{"formula": "LuNb3O6", "sg": "P6_322", "case": "neutral vacant niobium site (Va_{Nb}), niobium chemical potential at its upper limit", "xc": "r²SCAN", "formation energy [eV]": 3.82}
{"formula": "Ca3Ge2S2", "sg": "R-3m", "case": "neutral S vacancy, S-rich", "xc": "r²SCAN", "formation energy [eV]": 5.26}
{"formula": "ErHfN2", "sg": "R-3m", "case": "neutral vacant nitrogen site (Va_{N}), nitrogen chemical potential at its upper limit", "xc": "r²SCAN", "formation energy [eV]": 4.55}
{"formula": "lithium titanyl arsenate (LiTiO(AsO4))", "sg": "Pnma", "case": "neutral vacant oxygen site (Va_{O}), oxygen chemical potential at its upper limit", "xc": "r²SCAN", "formation energy [eV]": 2.64}